First-principles data

1. Cd2HgSSe2 (P3m1): PBEsol elastic stiffness coefficient c44 13.49 GPa, isotropic Poisson ratio (VRH) 0.370, longitudinal wave velocity of the polycrystalline aggregate 3.458 km s⁻¹, transverse sound velocity vt of the polycrystalline aggregate 1.568 km s⁻¹, θD from the mean sound velocity 175.1 K
2. Ga5PdSc (P4/mmm): PET-OMat-S (machine-learned potential) elastic stiffness coefficient c44 33.20 GPa, isotropic Poisson ratio (VRH) 0.319, longitudinal wave velocity of the polycrystalline aggregate 4.310 km s⁻¹, transverse sound velocity vt of the polycrystalline aggregate 2.220 km s⁻¹, θD from the mean sound velocity 283.3 K
3. HgSeTe3Zn3 (R3m): SevenNet-l3i5 (machine-learned potential) elastic stiffness coefficient c44 14.84 GPa, isotropic Poisson ratio (VRH) 0.327, longitudinal wave velocity of the polycrystalline aggregate 3.261 km s⁻¹, transverse sound velocity vt of the polycrystalline aggregate 1.653 km s⁻¹, θD from the mean sound velocity 177.9 K
4. Cu2HgSiSe4 (I-42m): PBEsol elastic stiffness coefficient c44 34.48 GPa, isotropic Poisson ratio (VRH) 0.339, longitudinal wave velocity of the polycrystalline aggregate 4.034 km s⁻¹, transverse sound velocity vt of the polycrystalline aggregate 1.991 km s⁻¹, θD from the mean sound velocity 237.3 K
5. F4GaRb (P4/mmm): PET-MAD-S 1.6 (machine-learned potential) elastic stiffness coefficient c44 8.75 GPa, isotropic Poisson ratio (VRH) 0.325
6. Mg3S5Se2Zn4 (R3m): PET-OMAD-S (machine-learned potential) elastic stiffness coefficient c44 16.21 GPa, isotropic Poisson ratio (VRH) 0.340, longitudinal wave velocity of the polycrystalline aggregate 5.039 km s⁻¹, transverse sound velocity vt of the polycrystalline aggregate 2.480 km s⁻¹, θD from the mean sound velocity 298.3 K
7. Hg2Zn3S4Se (R3m): Stillinger-Weber (force field) elastic stiffness coefficient c44 23.89 GPa, isotropic Poisson ratio (VRH) 0.345, longitudinal wave velocity of the polycrystalline aggregate 4.468 km s⁻¹, transverse sound velocity vt of the polycrystalline aggregate 2.172 km s⁻¹, θD from the mean sound velocity 257.7 K
8. AlAs3Ga4P2 (R3m): PET-OMat-S (machine-learned potential) elastic stiffness coefficient c44 36.80 GPa, isotropic Poisson ratio (VRH) 0.240, Vickers hardness HV from an empirical formula 6.292 GPa, longitudinal wave velocity of the polycrystalline aggregate 5.284 km s⁻¹, transverse sound velocity vt of the polycrystalline aggregate 3.091 km s⁻¹, θD from the mean sound velocity 361.1 K
9. AlAsNi (F-43m): PBEsol elastic stiffness coefficient c44 56.93 GPa, isotropic Poisson ratio (VRH) 0.342, longitudinal wave velocity of the polycrystalline aggregate 5.588 km s⁻¹, transverse sound velocity vt of the polycrystalline aggregate 2.741 km s⁻¹, θD from the mean sound velocity 373.6 K
10. Ni3RhTa2 (R-3m): SevenNet-l3i5 (machine-learned potential) elastic stiffness coefficient c44 67.38 GPa, isotropic Poisson ratio (VRH) 0.364, longitudinal wave velocity of the polycrystalline aggregate 4.905 km s⁻¹, transverse sound velocity vt of the polycrystalline aggregate 2.269 km s⁻¹, θD from the mean sound velocity 317.5 K
11. MgNiP (P63/mmc): SevenNet-l3i5 (machine-learned potential) elastic stiffness coefficient c44 19.62 GPa, isotropic Poisson ratio (VRH) 0.366, longitudinal wave velocity of the polycrystalline aggregate 5.577 km s⁻¹, transverse sound velocity vt of the polycrystalline aggregate 2.561 km s⁻¹, θD from the mean sound velocity 348.5 K
12. C6MoSi5 (P3m1): PET-OMAD-S (machine-learned potential) elastic stiffness coefficient c44 104.4 GPa, isotropic Poisson ratio (VRH) 0.242, longitudinal wave velocity of the polycrystalline aggregate 9.915 km s⁻¹, transverse sound velocity vt of the polycrystalline aggregate 5.781 km s⁻¹, θD from the mean sound velocity 865.9 K
13. CsNa2Sb (Fm-3m): SOGGA elastic stiffness coefficient c44 8.98 GPa, isotropic Poisson ratio (VRH) 0.262, longitudinal wave velocity of the polycrystalline aggregate 2.947 km s⁻¹, transverse sound velocity vt of the polycrystalline aggregate 1.673 km s⁻¹, θD from the mean sound velocity 175.3 K
14. rhombohedral AlF3: r2SCAN elastic stiffness coefficient c44 89.21 GPa, largest normal-mode wavenumber at the simulation cell's Brillouin-zone center 711.5 cm-1, isotropic Poisson ratio (VRH) 0.005, longitudinal wave velocity of the polycrystalline aggregate 6.597 km s⁻¹, transverse sound velocity vt of the polycrystalline aggregate 4.654 km s⁻¹, θD from the mean sound velocity 682.1 K
15. Y2LuAuZn2 (P-3m1): PET-OMat-S (machine-learned potential) elastic stiffness coefficient c44 32.16 GPa, isotropic Poisson ratio (VRH) 0.285, longitudinal wave velocity of the polycrystalline aggregate 3.729 km s⁻¹, transverse sound velocity vt of the polycrystalline aggregate 2.043 km s⁻¹, θD from the mean sound velocity 240.2 K
16. PRbZn (P4/nmm): PBEsol elastic stiffness coefficient c44 11.07 GPa, isotropic Poisson ratio (VRH) 0.210, longitudinal wave velocity of the polycrystalline aggregate 3.277 km s⁻¹, transverse sound velocity vt of the polycrystalline aggregate 1.986 km s⁻¹, θD from the mean sound velocity 227.3 K
17. PtRh (R-3m): PET-OMAD-S (machine-learned potential) elastic stiffness coefficient c44 118.4 GPa, isotropic Poisson ratio (VRH) 0.304, longitudinal wave velocity of the polycrystalline aggregate 5.057 km s⁻¹, transverse sound velocity vt of the polycrystalline aggregate 2.684 km s⁻¹, θD from the mean sound velocity 368.8 K
18. CuGaRhTi (F-43m): HSE06 elastic stiffness coefficient c44 83.67 GPa, isotropic Poisson ratio (VRH) 0.383
19. AsRhTi (P-62m): PET-OMat-S (machine-learned potential) elastic stiffness coefficient c44 67.16 GPa, isotropic Poisson ratio (VRH) 0.354, longitudinal wave velocity of the polycrystalline aggregate 5.545 km s⁻¹, transverse sound velocity vt of the polycrystalline aggregate 2.639 km s⁻¹, θD from the mean sound velocity 355.9 K
20. Ge2Ti2Y (I4/mmm): PET-OMat-S (machine-learned potential) elastic stiffness coefficient c44 62.43 GPa, isotropic Poisson ratio (VRH) 0.284, longitudinal wave velocity of the polycrystalline aggregate 5.307 km s⁻¹, transverse sound velocity vt of the polycrystalline aggregate 2.914 km s⁻¹, θD from the mean sound velocity 360.4 K
21. Ru3Si2Zn (P4/mmm): PET-MAD-S 1.6 (machine-learned potential) elastic stiffness coefficient c44 105.2 GPa, isotropic Poisson ratio (VRH) 0.278, longitudinal wave velocity of the polycrystalline aggregate 6.215 km s⁻¹, transverse sound velocity vt of the polycrystalline aggregate 3.447 km s⁻¹, θD from the mean sound velocity 490.4 K
22. Sb2SeY3 (P-3m1): PET-OMat-S (machine-learned potential) elastic stiffness coefficient c44 51.40 GPa, isotropic Poisson ratio (VRH) 0.266, longitudinal wave velocity of the polycrystalline aggregate 4.303 km s⁻¹, transverse sound velocity vt of the polycrystalline aggregate 2.429 km s⁻¹, θD from the mean sound velocity 265.2 K
23. PtSSe7Zr3 (P3m1): rVV10 elastic stiffness coefficient c44 12.53 GPa, isotropic Poisson ratio (VRH) 0.243, DOS near EF (about ±0.4 eV) 0.191 states/eV per atom
24. Li3NaSe4Zr (P-43m): WC elastic stiffness coefficient c44 3.36 GPa, isotropic Poisson ratio (VRH) 0.351, longitudinal wave velocity of the polycrystalline aggregate 2.990 km s⁻¹, transverse sound velocity vt of the polycrystalline aggregate 1.432 km s⁻¹, θD from the mean sound velocity 158.2 K